aqueous cleavage of the Ge-Cl bond of Ge(OH)3-Cl by H2O2 (keeping its O-O bond), associative attack at 1 molar etchant, with 3 more water molecules included explicitly by PBE0-D3(BJ)/SMD//B3LYP-D4 (remark: this method missed its lab check) → Gibbs energy of the reactant complex relative to the separated reactants (25 °C) 12.5 kJ/mol, Gibbs energy of the first transition state relative to the separated reactants (Ge-O forms and H transfer, 25 °C) 40.4 kJ/mol, Gibbs energy of the intermediate relative to the separated reactants (adduct, 25 °C) 32.5 kJ/mol, Gibbs energy of the second transition state relative to the separated reactants (Ge-Cl breaks, 25 °C) 44.7 kJ/mol, Gibbs energy of the product complex relative to the separated reactants (25 °C) 28.8 kJ/mol
aqueous cleavage of the Si-Si bond of SiH3-SiH3 (a cluster model of silicon) by F⁻ with NH4⁺, explicit solvation by 3 extra waters, 1 molar etchant in preassociated form, associative channel by ωB97M-V/C-PCM//B3LYP-D4 (remark: this method missed its lab check) → Gibbs energy of the reactant complex relative to the separated reactants (25 °C) 37.6 kJ/mol, Gibbs energy of the first transition state relative to the separated reactants (Si-F forms, 25 °C) 66.0 kJ/mol, Gibbs energy of the first intermediate relative to the separated reactants (adduct, 25 °C) 58.9 kJ/mol, Gibbs energy of the second intermediate relative to the separated reactants (with the bond broken and a new group on the center, 25 °C) 81.6 kJ/mol, Gibbs energy of the third intermediate relative to the separated reactants (with the bond broken and a new group on the center, 25 °C) 83.5 kJ/mol, Gibbs energy of the fourth transition state relative to the separated reactants (H transfer, 25 °C) 86.3 kJ/mol
the aqueous cleavage of the Si-N bond of Si(OH)2-NH in the ring Si(OH)2NH(SiH2NH)3 (a cluster model of silicon nitride) by HF, 3 further explicit waters, etchant at 1 mol/L, associative path by ωB97M-V/SMD//B3LYP-D4 (remark: this method missed its lab check) → Gibbs energy of the reactant complex relative to the separated reactants (25 °C) 29.2 kJ/mol, Gibbs energy of the first transition state relative to the separated reactants (Si-F forms, 25 °C) 45.0 kJ/mol, Gibbs energy of the first intermediate relative to the separated reactants (adduct, 25 °C) 2.3 kJ/mol, Gibbs energy of the second intermediate relative to the separated reactants (adduct, 25 °C) 0.9 kJ/mol, Gibbs energy of the second transition state relative to the separated reactants (Si-N breaks, 25 °C) 7.7 kJ/mol, Gibbs energy of the product complex relative to the separated reactants (25 °C) -31.6 kJ/mol
aqueous oxidation of the Si-Si bond of Si(OSiH3)(SiH3)2-SiH3 (a cluster model of silicon under its native oxide) by peracetic acid, multistep oxidation in 1 M etchant with 3 extra explicit solvent waters by PBE0-D3(BJ)/SMD//B3LYP-D4 (remark: this method missed its lab check) → Gibbs energy of the reactant complex relative to the separated reactants (25 °C) 23.7 kJ/mol, Gibbs energy of the intermediate relative to the separated reactants (adduct, 25 °C) 71.0 kJ/mol, Gibbs energy of the second transition state relative to the separated reactants (Si-O forms, Si-Si breaks, O-O breaks and H transfer, 25 °C) 88.6 kJ/mol, Gibbs energy of the product complex relative to the separated reactants (25 °C) -471.1 kJ/mol
Ti–O bond cleavage in TiF3-OTi(OH)3 (a cluster model of TiO2) by HF in aqueous solution, 3 additional explicit waters, etchant concentration 1 mol/L, via initial coordination of the entering group to the metal by ωB97M-V/C-PCM//B3LYP-D4 (remark: this method missed its lab check; includes the metal's uptake of water; the metal may hold too few waters; forms with a further bridge, which can be much lower, were left out) → Gibbs energy of the reactant complex relative to the separated reactants (25 °C) -17.2 kJ/mol, Gibbs energy of the first transition state relative to the separated reactants (Ti-F forms and 2 H transfers, 25 °C) 6.1 kJ/mol, Gibbs energy of the intermediate relative to the separated reactants (with the bond whole and a new group other than water on the metal, 25 °C) -65.6 kJ/mol, Gibbs energy of the product complex relative to the separated reactants (25 °C) -55.1 kJ/mol
aqueous cleavage of the Si-O bond of SiF3-OPO(OH)2 (a cluster model of phosphosilicate glass) by F⁻, associative attack at 1 molar etchant, with 3 more water molecules included explicitly by LC-ωPBE-D3(BJ)/SMD//B3LYP-D4 (remark: this method missed its lab check) → Gibbs energy of the reactant complex relative to the separated reactants (25 °C) -25.0 kJ/mol, Gibbs energy of the first intermediate relative to the separated reactants (adduct, 25 °C) -47.9 kJ/mol, Gibbs energy of the second transition state relative to the separated reactants (H transfer, 25 °C) -34.8 kJ/mol, Gibbs energy of the second intermediate relative to the separated reactants (adduct, 25 °C) -54.6 kJ/mol, Gibbs energy of the third transition state relative to the separated reactants (Si-F forms and H transfer, 25 °C) -37.7 kJ/mol, Gibbs energy of the third intermediate relative to the separated reactants (adduct, 25 °C) -68.0 kJ/mol
cleavage of the Ge–Ge bond in the Ge cluster model GeH2(GeH3)-GeH3 by aqueous HF2⁻, direct reaction in 1 M etchant without forming an adduct, 3 extra explicit solvent waters by r2SCAN-D4/SMD//B3LYP-D4 (remark: this method missed its lab check) → Gibbs energy of the reactant complex relative to the separated reactants (25 °C) 28.5 kJ/mol, Gibbs energy of the transition state relative to the separated reactants (Ge-F forms, Ge-Ge breaks and H transfer, 25 °C) 145.4 kJ/mol, Gibbs energy of the product complex relative to the separated reactants (25 °C) 42.2 kJ/mol
acidic hydrolysis of the Si-Si bond of Si(OH)3-SiH3 (Si cluster model) by H3O⁺(aq), associative attack at 1 molar etchant, with 3 more water molecules included explicitly by PBE0-D3(BJ)/SMD//B3LYP-D4 (remark: this method missed its lab check; probably too high, as the hydronium must stay beside the bond) → Gibbs energy of the reactant complex relative to the separated reactants (25 °C) 21.8 kJ/mol, Gibbs energy of the first transition state relative to the separated reactants (Si-O forms and H transfer, 25 °C) 83.7 kJ/mol, Gibbs energy of the intermediate relative to the separated reactants (adduct, 25 °C) 79.4 kJ/mol, Gibbs energy of the second transition state relative to the separated reactants (Si-Si breaks and 3 H transfers, 25 °C) 138.2 kJ/mol, Gibbs energy of the product complex relative to the separated reactants (25 °C) -55.0 kJ/mol
the aqueous cleavage of the Si-O bond of Si(OH)3-OCH3 (a cluster model of deposited SiO2) by HF2⁻, 3 further explicit waters, etchant at 1 mol/L, associative path by PBE0-D3(BJ)/SMD//B3LYP-D4 (remark: this method missed its lab check) → Gibbs energy of the reactant complex relative to the separated reactants (25 °C) 2.8 kJ/mol, Gibbs energy of the first transition state relative to the separated reactants (Si-F forms and H transfer, 25 °C) 46.4 kJ/mol, Gibbs energy of the first intermediate relative to the separated reactants (adduct, 25 °C) 28.2 kJ/mol, Gibbs energy of the second transition state relative to the separated reactants (H transfer, 25 °C) 52.4 kJ/mol, Gibbs energy of the second intermediate relative to the separated reactants (adduct, 25 °C) 23.5 kJ/mol, Gibbs energy of the third transition state relative to the separated reactants (Si-O breaks, 25 °C) 25.6 kJ/mol
wet-etch reaction in which aqueous NH2O⁻ breaks the Si-Si bond of silicon modeled as a SiH2(SiH3)-SiH3 cluster, associative attack at 1 molar etchant, with 3 more water molecules included explicitly by ωB97M-V/SMD//B3LYP-D4 (remark: this method missed its lab check) → Gibbs energy of the reactant complex relative to the separated reactants (25 °C) 20.6 kJ/mol, Gibbs energy of the first transition state relative to the separated reactants (Si-O forms, 25 °C) 23.0 kJ/mol, Gibbs energy of the first intermediate relative to the separated reactants (adduct, 25 °C) 7.2 kJ/mol, Gibbs energy of the second transition state relative to the separated reactants (Si-Si breaks, 25 °C) 37.1 kJ/mol, Gibbs energy of the second intermediate relative to the separated reactants (with the bond broken and a new group on the center, 25 °C) 35.9 kJ/mol, Gibbs energy of the third transition state relative to the separated reactants (H transfer, 25 °C) 62.6 kJ/mol
the aqueous cleavage of the Sn-O bond of Sn(CH3)(OH)2-OSn(OH)2CH3 (a cluster model of a tin-oxo resist) by HBr, 3 further explicit waters, etchant at 1 mol/L, its parts already together, a path on which the metal first binds the new group by LC-ωPBE-D3(BJ)/SMD//B3LYP-D4 (remark: this method missed its lab check; includes the metal's uptake of water; the metal may hold too few waters; forms with a further bridge, which can be much lower, were left out) → Gibbs energy of the reactant complex relative to the separated reactants (25 °C) -40.4 kJ/mol, Gibbs energy of the first transition state relative to the separated reactants (Sn-Br forms, 25 °C) -14.8 kJ/mol, Gibbs energy of the intermediate relative to the separated reactants (with the bond whole and a new group other than water on the metal, 25 °C) -59.4 kJ/mol, Gibbs energy of the product complex relative to the separated reactants (25 °C) -39.6 kJ/mol
aqueous oxidation of the Si-Si bond of Si(SiH3)(CH3)(OH)-SiH3 (a cluster model of silicon with carbon) by HO2⁻, multistep oxidation in 1 M etchant with 3 extra explicit solvent waters by r2SCAN-D4/SMD//B3LYP-D4 (remark: this method missed its lab check) → Gibbs energy of the reactant complex relative to the separated reactants (25 °C) -14.1 kJ/mol, Gibbs energy of the first transition state relative to the separated reactants (Si-O forms, 25 °C) 29.9 kJ/mol, Gibbs energy of the intermediate relative to the separated reactants (adduct, 25 °C) 12.0 kJ/mol, Gibbs energy of the second transition state relative to the separated reactants (Si-O forms, Si-Si breaks, O-O breaks and H transfer, 25 °C) 1.2 kJ/mol, Gibbs energy of the product complex relative to the separated reactants (25 °C) -531.8 kJ/mol
cleavage of the Si–O bond by aqueous NH2O⁻ in the Si(OSiH3)2(OH)-OSiH3 cluster model of SiO2, associative attack at 1 molar etchant, with 3 more water molecules included explicitly by LC-ωPBE-D3(BJ)/SMD//B3LYP-D4 (remark: this method missed its lab check) → Gibbs energy of the reactant complex relative to the separated reactants (25 °C) -25.4 kJ/mol, Gibbs energy of the first transition state relative to the separated reactants (Si-O forms and 2 H transfers, 25 °C) 38.4 kJ/mol, Gibbs energy of the first intermediate relative to the separated reactants (adduct, 25 °C) -5.1 kJ/mol, Gibbs energy of the second transition state relative to the separated reactants (Si-O forms, 25 °C) 42.2 kJ/mol, Gibbs energy of the second intermediate relative to the separated reactants (adduct, 25 °C) 27.5 kJ/mol, Gibbs energy of the third transition state relative to the separated reactants (Si-O breaks and H transfer, 25 °C) 30.4 kJ/mol
aqueous-phase Ge–N bond scission by F⁻ in the model cluster Ge(OH)3-NHGe(OH)3 for the oxidised surface of germanium nitride, associative attack at 1 molar etchant, with 3 more water molecules included explicitly by ωB97M-V/C-PCM//B3LYP-D4 (remark: this method missed its lab check) → Gibbs energy of the reactant complex relative to the separated reactants (25 °C) 2.7 kJ/mol, Gibbs energy of the first transition state relative to the separated reactants (Ge-F forms, 25 °C) 10.8 kJ/mol, Gibbs energy of the first intermediate relative to the separated reactants (adduct, 25 °C) -12.1 kJ/mol, Gibbs energy of the second transition state relative to the separated reactants (H transfer, 25 °C) 36.5 kJ/mol, Gibbs energy of the second intermediate relative to the separated reactants (adduct, 25 °C) 9.0 kJ/mol, Gibbs energy of the third intermediate relative to the separated reactants (adduct, 25 °C) 20.8 kJ/mol
Si–Sn bond oxidation in SiF3-SnH3 (SiGeSn model cluster) by aqueous HO2⁻, multistep oxidation in 1 M etchant with 3 extra explicit solvent waters by r2SCAN-D4/SMD//B3LYP-D4 (remark: this method missed its lab check) → Gibbs energy of the reactant complex relative to the separated reactants (25 °C) 17.5 kJ/mol, Gibbs energy of the first transition state relative to the separated reactants (Si-O forms and H transfer, 25 °C) 19.3 kJ/mol, Gibbs energy of the first intermediate relative to the separated reactants (adduct, 25 °C) -59.7 kJ/mol, Gibbs energy of the second transition state relative to the separated reactants (Si-Sn breaks, 25 °C) -43.3 kJ/mol, Gibbs energy of the second intermediate relative to the separated reactants (with the bond broken and a new group on the center, 25 °C) -75.3 kJ/mol, Gibbs energy of the third intermediate relative to the separated reactants (with the bond broken and a new group on the center, 25 °C) -60.8 kJ/mol
aqueous cleavage of the In-O bond of In(OH)2(H2O)-OZn(OH)(H2O)2 (a cluster model of an oxide of In, Ga, Zn or Sn, such as IGZO or ITO) by HF with H3O⁺, 3 additional explicit water molecules, 1 M preassociated etchant, incoming ligand binds to the metal first by r2SCAN-D4/SMD//B3LYP-D4 (remark: this method missed its lab check; includes the metal's uptake of water; the metal may hold too few waters; forms with a further bridge, which can be much lower, were left out) → Gibbs energy of the reactant complex relative to the separated reactants (25 °C) -106.1 kJ/mol, Gibbs energy of the first transition state relative to the separated reactants (In-F forms, 25 °C) -75.4 kJ/mol, Gibbs energy of the first intermediate relative to the separated reactants (with the bond whole and a new group other than water on the metal, 25 °C) -110.8 kJ/mol, Gibbs energy of the second transition state relative to the separated reactants (2 H transfers, 25 °C) -79.1 kJ/mol, Gibbs energy of the second intermediate relative to the separated reactants (with the bond whole and a new group other than water on the metal, 25 °C) -71.0 kJ/mol, Gibbs energy of the product complex relative to the separated reactants (25 °C) -86.6 kJ/mol
Si-H cleavage reaction between the OH⁻ anion and SiGe in aqueous media (cluster model: Si(GeH3)3-H), associative attack at 1 molar etchant, with 3 more water molecules included explicitly by PBE0-D3(BJ)/SMD//B3LYP-D4 (remark: this method missed its lab check) → Gibbs energy of the reactant complex relative to the separated reactants (25 °C) 31.3 kJ/mol, Gibbs energy of the first transition state relative to the separated reactants (Si-O forms, 25 °C) 59.4 kJ/mol, Gibbs energy of the first intermediate relative to the separated reactants (adduct, 25 °C) 33.8 kJ/mol, Gibbs energy of the second transition state relative to the separated reactants (Si-H breaks, 25 °C) 78.2 kJ/mol, Gibbs energy of the second intermediate relative to the separated reactants (with the bond broken and a new group on the center, 25 °C) 62.0 kJ/mol, Gibbs energy of the product complex relative to the separated reactants (25 °C) -48.7 kJ/mol
aqueous cleavage of the Si-O bond of Si(C2H5)(OH)2-OSiH3 (a cluster model of a low-k film or a silane's monolayer) by OH⁻, associative attack at 1 molar etchant, with 3 more water molecules included explicitly by LC-ωPBE-D3(BJ)/SMD//B3LYP-D4 (remark: this method missed its lab check) → Gibbs energy of the reactant complex relative to the separated reactants (25 °C) -11.9 kJ/mol, Gibbs energy of the first transition state relative to the separated reactants (Si-O forms, 25 °C) 60.8 kJ/mol, Gibbs energy of the intermediate relative to the separated reactants (adduct, 25 °C) 41.4 kJ/mol, Gibbs energy of the second transition state relative to the separated reactants (Si-O breaks, 25 °C) 49.2 kJ/mol, Gibbs energy of the product complex relative to the separated reactants (25 °C) -0.7 kJ/mol
the aqueous oxidation of the Si-Ge bond of SiH2(OH)-Ge(GeH3)3 (a cluster model of SiGe) by HO2⁻, 3 further explicit waters, etchant at 1 mol/L, multistep oxidation by LC-ωPBE-D3(BJ)/SMD//B3LYP-D4 (remark: this method missed its lab check) → Gibbs energy of the reactant complex relative to the separated reactants (25 °C) -4.6 kJ/mol, Gibbs energy of the first transition state relative to the separated reactants (Si-O forms, 25 °C) 26.7 kJ/mol, Gibbs energy of the intermediate relative to the separated reactants (adduct, 25 °C) 9.1 kJ/mol, Gibbs energy of the second transition state relative to the separated reactants (Ge-O forms, Si-Ge breaks, O-O breaks and H transfer, 25 °C) 42.2 kJ/mol, Gibbs energy of the product complex relative to the separated reactants (25 °C) -438.7 kJ/mol
aqueous cleavage of the Si-O bond of Si(CH3)-O at a corner of the cage Si4O6, whose other corners bear H (a cluster model of a low-k organosilicate) by water (helped by H3PO4), direct reaction in 1 M etchant without forming an adduct, 3 extra explicit solvent waters by ωB97M-V/C-PCM//B3LYP-D4 (remark: this method missed its lab check) → Gibbs energy of the reactant complex relative to the separated reactants (25 °C) 26.3 kJ/mol, Gibbs energy of the transition state relative to the separated reactants (Si-O forms, Si-O breaks and 4 H transfers, 25 °C) 78.4 kJ/mol, Gibbs energy of the product complex relative to the separated reactants (25 °C) -38.3 kJ/mol
Si-O bond breaking by acid hydrolysis (H3O⁺, aqueous) in the Si(OH)3-OSiH3 cluster model of SiO2, associative attack at 1 molar etchant, with 3 more water molecules included explicitly by r2SCAN-D4/SMD//B3LYP-D4 (remark: this method missed its lab check; probably too high, as the hydronium must stay beside the bond) → Gibbs energy of the reactant complex relative to the separated reactants (25 °C) 20.3 kJ/mol, Gibbs energy of the first transition state relative to the separated reactants (Si-O forms and H transfer, 25 °C) 81.3 kJ/mol, Gibbs energy of the intermediate relative to the separated reactants (adduct, 25 °C) 80.9 kJ/mol, Gibbs energy of the second transition state relative to the separated reactants (Si-O breaks and H transfer, 25 °C) 78.6 kJ/mol, Gibbs energy of the product complex relative to the separated reactants (25 °C) 41.0 kJ/mol
the aqueous oxidation of the Si-Ge bond of Si(GeH3)(OH)2-GeH3 (a cluster model of SiGe) by H2O2 with NH3, 3 further explicit waters, etchant at 1 mol/L, its parts already together, multistep oxidation by ωB97M-V/C-PCM//B3LYP-D4 (remark: this method missed its lab check) → Gibbs energy of the reactant complex relative to the separated reactants (25 °C) 16.5 kJ/mol, Gibbs energy of the first transition state relative to the separated reactants (Si-O forms and H transfer, 25 °C) 42.8 kJ/mol, Gibbs energy of the intermediate relative to the separated reactants (adduct, 25 °C) 25.5 kJ/mol, Gibbs energy of the second transition state relative to the separated reactants (Ge-O forms, Si-Ge breaks, O-O breaks and H transfer, 25 °C) 39.8 kJ/mol, Gibbs energy of the product complex relative to the separated reactants (25 °C) -439.1 kJ/mol
aqueous oxidation of the Si-B bond of SiH2(OH)-BH3⁻ (a cluster model of boron-doped silicon) by peracetic acid, concerted oxidation with 3 additional explicit waters, etchant concentration 1 mol L⁻¹ by ωB97M-V/SMD//B3LYP-D4 (remark: this method missed its lab check) → Gibbs energy of the reactant complex relative to the separated reactants (25 °C) 18.0 kJ/mol, Gibbs energy of the transition state relative to the separated reactants (Si-O forms, B-O forms, Si-B breaks and O-O breaks, 25 °C) 106.9 kJ/mol, Gibbs energy of the product complex relative to the separated reactants (25 °C) -480.5 kJ/mol
NH3-assisted hydrolysis of the In–O bond in the In2O3 cluster model In(OH)2(H2O)-OIn(OH)2(H2O) in aqueous solution, 3 extra explicit H2O, [etchant] = 1 M, hydrolysis pathway by PBE0-D3(BJ)/SMD//B3LYP-D4 (remark: this method missed its lab check; includes the metal's uptake of water; the metal may hold too few waters; forms with a further bridge, which can be much lower, were left out) → Gibbs energy of the reactant complex relative to the separated reactants (25 °C) -41.2 kJ/mol, Gibbs energy of the transition state relative to the separated reactants (In-O breaks, 25 °C) -6.0 kJ/mol, Gibbs energy of the product complex relative to the separated reactants (25 °C) -19.7 kJ/mol
aqueous cleavage of the Si-O bond of Si(OH)3-OH by HF2⁻ with NH4⁺, explicit solvation by 3 extra waters, 1 molar etchant in preassociated form, associative channel by ωB97M-V/C-PCM//B3LYP-D4 (remark: this method missed its lab check) → Gibbs energy of the reactant complex relative to the separated reactants (25 °C) 11.6 kJ/mol, Gibbs energy of the first transition state relative to the separated reactants (Si-F forms and H transfer, 25 °C) 48.8 kJ/mol, Gibbs energy of the first intermediate relative to the separated reactants (adduct, 25 °C) 41.5 kJ/mol, Gibbs energy of the second intermediate relative to the separated reactants (adduct, 25 °C) 26.2 kJ/mol, Gibbs energy of the third transition state relative to the separated reactants (Si-O breaks, 25 °C) 32.9 kJ/mol, Gibbs energy of the product complex relative to the separated reactants (25 °C) -1.8 kJ/mol
aqueous-phase splitting of the Ga(OH)2(H2O)-OZn(OH)(H2O)2 cluster at its Ga-O linkage by HF (model for IGZO, ITO and other In, Ga, Zn or Sn oxides), 3 additional explicit waters, etchant concentration 1 mol/L, via initial coordination of the entering group to the metal by r2SCAN-D4/SMD//B3LYP-D4 (remark: this method missed its lab check; includes the metal's uptake of water; the metal may hold too few waters; forms with a further bridge, which can be much lower, were left out) → Gibbs energy of the reactant complex relative to the separated reactants (25 °C) -32.1 kJ/mol, Gibbs energy of the first transition state relative to the separated reactants (Ga-F forms, 25 °C) -6.3 kJ/mol, Gibbs energy of the intermediate relative to the separated reactants (with the bond whole and a new group other than water on the metal, 25 °C) -26.3 kJ/mol, Gibbs energy of the second transition state relative to the separated reactants (Ga-O breaks, 25 °C) -5.0 kJ/mol, Gibbs energy of the product complex relative to the separated reactants (25 °C) -19.6 kJ/mol
NH3-assisted hydrolysis of the Si–O bond in the SiO2 cluster model Si(OH)F2-OSiH3 in aqueous solution, associative attack at 1 molar etchant, with 3 more water molecules included explicitly by r2SCAN-D4/SMD//B3LYP-D4 (remark: this method missed its lab check) → Gibbs energy of the reactant complex relative to the separated reactants (25 °C) -12.1 kJ/mol, Gibbs energy of the first transition state relative to the separated reactants (Si-O forms and H transfer, 25 °C) 28.2 kJ/mol, Gibbs energy of the intermediate relative to the separated reactants (adduct, 25 °C) -25.5 kJ/mol, Gibbs energy of the second transition state relative to the separated reactants (Si-O breaks, 25 °C) 26.7 kJ/mol, Gibbs energy of the product complex relative to the separated reactants (25 °C) -6.6 kJ/mol
hydrolysis of the Ge-Ge bond in GeH(GeH3)(OH)-GeH3 (a cluster model of germanium) in aqueous solution, 3 additional explicit water molecules, pure water, direct pathway without an adduct by r2SCAN-D4/SMD//B3LYP-D4 (remark: this method missed its lab check) → Gibbs energy of the reactant complex relative to the separated reactants (25 °C) 9.2 kJ/mol, Gibbs energy of the first transition state relative to the separated reactants (Ge-O forms and Ge-Ge breaks, 25 °C) 136.6 kJ/mol, Gibbs energy of the intermediate relative to the separated reactants (with the bond broken and a new group on the center, 25 °C) 119.4 kJ/mol, Gibbs energy of the product complex relative to the separated reactants (25 °C) 14.2 kJ/mol
silicon–carbon bond cleavage by HF under aqueous conditions for SiC or SiCO modeled as the cluster Si(OH)3-CH2SiH3, 3 more waters included explicitly, 1 mol dm⁻³ etchant, proceeds dissociatively by r2SCAN-D4/SMD//B3LYP-D4 (remark: this method missed its lab check) → Gibbs energy of the reactant complex relative to the separated reactants (25 °C) 9.6 kJ/mol, Gibbs energy of the first transition state relative to the separated reactants (H transfer, 25 °C) 136.4 kJ/mol, Gibbs energy of the first intermediate relative to the separated reactants (with the bond whole, 25 °C) 137.4 kJ/mol, Gibbs energy of the second intermediate relative to the separated reactants (with the bond broken and nothing in its place, 25 °C) 99.2 kJ/mol, Gibbs energy of the product complex relative to the separated reactants (25 °C) -86.5 kJ/mol
aqueous oxidation of the Si-Si bond of SiF-Si under the dimer of a nine-atom cage cut from Si(100) and capped with H (a cluster model of silicon) by H2O2, multistep oxidation in 1 M etchant with 3 extra explicit solvent waters by ωB97M-V/C-PCM//B3LYP-D4 (remark: this method missed its lab check) → Gibbs energy of the reactant complex relative to the separated reactants (25 °C) 27.7 kJ/mol, Gibbs energy of the first transition state relative to the separated reactants (Si-O forms and H transfer, 25 °C) 79.1 kJ/mol, Gibbs energy of the intermediate relative to the separated reactants (adduct, 25 °C) 82.2 kJ/mol, Gibbs energy of the second transition state relative to the separated reactants (Si-O forms, Si-Si breaks, O-O breaks and 2 H transfers, 25 °C) 97.3 kJ/mol, Gibbs energy of the product complex relative to the separated reactants (25 °C) -486.7 kJ/mol
aqueous cleavage of the Si-C bond of Si(OH)3-CH2SiH3 (a cluster model of SiC or SiCO) by two HF, explicit solvation by 3 extra waters, 1 molar etchant in preassociated form, associative channel by ωB97M-V/SMD//B3LYP-D4 (remark: this method missed its lab check) → Gibbs energy of the reactant complex relative to the separated reactants (25 °C) 23.2 kJ/mol, Gibbs energy of the first transition state relative to the separated reactants (Si-F forms, 25 °C) 63.9 kJ/mol, Gibbs energy of the intermediate relative to the separated reactants (adduct, 25 °C) 56.7 kJ/mol, Gibbs energy of the second transition state relative to the separated reactants (Si-C breaks and H transfer, 25 °C) 164.6 kJ/mol, Gibbs energy of the product complex relative to the separated reactants (25 °C) -79.0 kJ/mol
aqueous reaction of [In(OH)3-NH2]⁻, a cluster representing InN in basic solution, with HF2⁻ to cleave the In-N bond, 3 additional explicit waters, etchant concentration 1 mol/L, via initial coordination of the entering group to the metal by PBE0-D3(BJ)/SMD//B3LYP-D4 (remark: this method missed its lab check; continuum solvation is poor at so high a charge; includes the metal's uptake of water; the metal may hold too few waters) → Gibbs energy of the reactant complex relative to the separated reactants (25 °C) -40.9 kJ/mol, Gibbs energy of the first transition state relative to the separated reactants (In-F forms, 25 °C) -29.8 kJ/mol, Gibbs energy of the first intermediate relative to the separated reactants (with the bond whole and a new group other than water on the metal, 25 °C) -58.0 kJ/mol, Gibbs energy of the second transition state relative to the separated reactants (In-F forms, 25 °C) -44.7 kJ/mol, Gibbs energy of the second intermediate relative to the separated reactants (with the bond whole and a new group other than water on the metal, 25 °C) -58.0 kJ/mol, Gibbs energy of the third transition state relative to the separated reactants (In-N breaks, 25 °C) -29.5 kJ/mol